Calculated properties

When Cr substituting for Zn in ZnTe (P6422) (1 in 12) is calculated with r2SCAN+rVV10, the substitution energy is 0.68 eV. We ran DFT (PBEsol) on Zn_Si in silicon(IV) oxide (SiO2) (No. 182) (substituted fraction x = 1/12) and found that its substitution energy is 9.35 eV. When Sn substituting for Y (site 1 of 2) in cubic Y2O3 (Ia-3) (1 in 16) is calculated with r2SCAN meta-GGA, the substitution energy is 6.98 eV. We ran MACE-MPA-0 (machine-learned potential) on Sb_Ni in Ni2In3 (No. 164) (substituted fraction x = 1/12) and found that its substitution energy is 2.22 eV. We ran r2SCAN+SOC on Cu_Ag in Au3Ag (No. 65) (substituted fraction x = 1/8) (remark: doubtful: it includes the strain energy of another functional's geometry) and found that its substitution energy is 0.23 eV. We ran DFT (PBEsol) on Ni substituting for Ge in beta-Ge3N4 (P63/m) (1 in 18) (remark: doubtful: the cell isn't fully relaxed) and found that its substitution energy is 3.94 eV. When F_N (site 1 of 3) in Zr6N5 (No. 12) (substituted fraction x = 1/15) is calculated with DFT (PBEsol), the substitution energy is 0.84 eV. When Pb substituting for Sn in BaIn2Ir4Sn4 (I-42m) (1 in 12) is calculated with HSE06 hybrid DFT (remark: doubtful: it includes the strain energy of another functional's geometry), the substitution energy is 0.76 eV. When Si substituting for Mn in L12 MnPt3 (Pm-3m) (1 in 8) is calculated with PET-OMat-S (machine-learned potential), the substitution energy is 0.15 eV. We ran DFT (PBEsol) on Co_Pt (site 3 of 3) in Sr2CaPt4Ga3 (No. 21) (substituted fraction x = 1/12) and found that its substitution energy is 2.33 eV. When vanadium replacing W in WMoS2Se2 (No. 31) (substituted fraction x = 1/4) is calculated with mBEEF (remark: doubtful: it includes the strain energy of another functional's geometry), the substitution energy is -0.26 eV. We ran MACE-MPA-0 (machine-learned potential) on O_Cl in CuH3NCl (No. 199) (substituted fraction x = 1/8) and found that its substitution energy is 1.67 eV. When Al_Zn (site 4 of 7) in Zn7S4Se3 (No. 8) (substituted fraction x = 1/14) is calculated with rev-vdW-DF2 (remark: doubtful: it includes the strain energy of another functional's geometry), the substitution energy is 0.88 eV. When Sc_Al (site 2 of 2) in Zn3Al2Sn3N8 (No. 81) (substituted fraction x = 1/4) is calculated with DFT-LDA (remark: doubtful: it includes the strain energy of another functional's geometry), the substitution energy is -0.29 eV. We ran r2SCAN+SOC on Zr_Y in YZnNiGe2 (No. 119) (substituted fraction x = 1/5) (remark: doubtful: it includes the strain energy of another functional's geometry) and found that its substitution energy is 1.19 eV. When Cu_Si in yttrium disilicide (YSi2) (No. 191) (substituted fraction x = 1/16) is calculated with PET-OMAD-S (machine-learned potential), the substitution energy is -1.22 eV. We ran PET-OMat-S (machine-learned potential) on Te_S in BeZnS2 (No. 115) (substituted fraction x = 1/16) and found that its substitution energy is 1.57 eV. When Ga_Hg in Ag2HgGeS3Se (No. 8) (substituted fraction x = 1/4) is calculated with r2SCAN+D3(BJ) (remark: doubtful), the substitution energy is -0.40 eV. We ran WC on S_Br (site 1 of 2) in CsYIn2Br6 (No. 146) (substituted fraction x = 1/18) (remark: doubtful: it includes the strain energy of another functional's geometry) and found that its substitution energy is 1.48 eV. When Cl substituting for F (site 3 of 3) in Ge2ZrF8 (C2/m) (1 in 32) is calculated with SG4 (remark: doubtful: it includes the strain energy of another functional's geometry), the substitution energy is 2.45 eV. When Tl substituting for In (3-fold site) in In2S (R-3m) (1 in 16) is calculated with r2SCAN+SOC, the substitution energy is 0.19 eV. We ran DFT (PBEsol) on P_Bi in zircon-type bismuth vanadium tetraoxide (substituted fraction x = 1/6) and found that its substitution energy is 0.82 eV. When S_B in TbIr3B2 (No. 191) (substituted fraction x = 1/12) is calculated with PET-OMat-S (machine-learned potential), the substitution energy is 1.44 eV. When Zn_Co in CoAg (No. 166) (substituted fraction x = 1/16) is calculated with MACE-MPA-0 (machine-learned potential), the substitution energy is -1.08 eV.